DFT results

At the r²SCAN level, the scandium manganese boride Sc2MnB6 in Pbam, No. 55 shows a net spin moment of 0.00 Bohr magnetons per atom.

According to r2SCAN+rVV10, (CO2)2(SO3) in P21 has a net spin moment of 0.00 Bohr magnetons per atom.

According to r2SCAN+rVV10, Nb4SeS7 in P-3m1 (remark: the magnetic order is undecided) has a net spin moment of 0.00 Bohr magnetons per atom.

At the r²SCAN level, KBa3Ge2Ta2O12 in Pn-3m shows a net spin moment of 0.00 Bohr magnetons per atom.

At the r²SCAN level, Mg11Zn4InS16 in I-42m shows a net spin moment of 0.00 Bohr magnetons per atom.

According to r²SCAN, the thorium nickel silicide ThNi2Si2 in I4/mmm, No. 139 has a net spin moment of 0.00 Bohr magnetons per atom.

According to GGA-PBEsol, Sc3Al intermetallic in P6_3/mmc, No. 194 (remark: the magnetic order is undecided) has a net spin moment of 0.07 Bohr magnetons per atom.

According to r²SCAN, Ca4TiSn3O12 in R3c has a net spin moment of 0.00 Bohr magnetons per atom.

At the r2SCAN+rVV10 level, LaY3ON3 in R3m shows a net spin moment of 0.00 Bohr magnetons per atom.

According to r2SCAN+rVV10, GaAl5P6 in P31m has a net spin moment of 0.00 Bohr magnetons per atom.

According to r²SCAN, Mn2FeAl4Si2 in I4/mmm has a net spin moment of 0.00 Bohr magnetons per atom.

According to HSEsol, PbCu16Be7Ge7SiTe32 in P1 has a net spin moment of 0.00 Bohr magnetons per atom.